We ran r²SCAN+rVV10 on a vacuum-separated Hf0.5Zr0.5O2 (101) slab containing 8 cation planes and constructed from the non-centrosymmetric orthorhombic structure (space group Pca2_1) (polar axis c, Hf and Zr in alternate planes, with 1 × (O replaced by N on the positive face and H⁺ added on the negative face) per 37 Å² cell) (remark: not checked against measurements) and found that its diagonal component of the surface stress tensor along the 5.04 Å cell edge (tension positive) is -0.32 N/m and its unsigned shear surface stress along the cell's 5.04 Å side is 0.33 N/m.
When the reaction Mo((CH3)3CN)2Cl2* → Mo((CH3)3CN)2Cl* + Cl* on Mo(110) precovered with 3.4 C2H5 per nm² (periodic surface cell of 1.75 square nanometres) is calculated with harmonic transition-state theory on optB88-vdW//rev-vdW-DF2 (remark: the same calculation in rev-vdW-DF2 missed its lab check on clean surfaces' barriers; the saddle has no imaginary mode on a rigid slab; may be too fast, as any rise to the separated fragments isn't counted), the log10 of the reactive sticking probability at 300 °C, assuming no blocking by the layer is 0.0.
We ran PBEsol on rescaled r²SCAN geometries on cleavage along the (10-11) plane of Sc (P6_3/mmc) (interlayer spacing 2.10 Å at the cleavage plane) (remark: not checked against measurements) and found that its relaxed W_sep (1×1 cell, total for the two surfaces) is 2.70 J m⁻², its rigid decohesion energy (sum over both surfaces, no relaxation) is 2.78 J m⁻² and its ideal cleavage strength (rigid separation, estimated at the opening where the r2SCAN stress peaks) is 11.6 GPa.
We ran ωB97X-D3(BJ) on the gas-phase protolysis Si(CH3)3(NH2) + NH3 → Si(CH3)2(NH2)2 + CH4 and found that its Si–N internuclear separation for the new bond in the first-listed product is 1.72 angstrom, its Mayer bond order between the newly bonded Si and N atoms in the first product is 1.18, its Hirshfeld atomic charge of silicon in product 1 is 0.43 e, its length of the newly formed H–C bond in the second product is 1.10 angstrom and its second-product Mayer bond order for the newly created H–C bond is 1.00.